Calculations on an intermediate in the gas-phase ligand-exchange reaction ScCl3 + Al(C2H5)3 → Sc(C2H5)Cl2 + Al(C2H5)2Cl (singlet, both breaking and forming bonds present) with ωB97X-D3(BJ) yield an entropy relative to the separated reactants at 298 K and 1 bar of -188.5 J/(mol K), a r_Sc–C (extra reactant–reactant bond) of 2.57 Å, a Mayer bond index of the additional Sc–C bond joining the two reactants of 0.19 and a net charge of the first reactant fragment from Hirshfeld population analysis of -0.14 e.
Calculations on the reaction CHCHCC* → CHCHC* + C* on Mo/N-terminated β-Mo2N(001) with RPBE//rev-vdW-DF2 (remark: a much lower path may exist) yield a barrier height from the adsorbed reactant to the transition state of 1.32 eV.
Calculations on a free-standing (111) nanofilm (thickness 1.15 nm) of aluminum (Al) (Fm-3m, no. 225) ([10-1] transport, 5 ML slab, 300 K) with RPBE on rescaled r²SCAN geometries (remark: not checked against measurements) yield a width-normalized ballistic conductance of 20.3 G₀/nm, a ballistic conductance per unit area of 1.34 ×10¹⁵ S/m², a ratio of ballistic conductance per cross-sectional area to that of the bulk of 0.929 and a conductivity normalised by its bulk value at the same constant τ of 0.777.
Calculations on the reaction Zn(hfac)* → Zn* + hfac* on Ru(0001) (hfac: hexafluoroacetylacetonate) with harmonic transition-state theory on rev-vdW-DF2 (remark: this method missed its lab check on barriers; the saddle has no imaginary mode on a rigid slab; an earlier saddle may be higher) yield a log₁₀ of the forward rate constant kf (s⁻¹) at 200 °C of 11.9, a log₁₀ of the forward rate constant kf (s⁻¹) at 300 °C of 12.1, a log₁₀ of the forward rate constant kf (s⁻¹) at 400 °C of 12.2 and a log10 of the site-normalized backward rate constant in s⁻¹ at unit coverages, 300 °C of 10.6.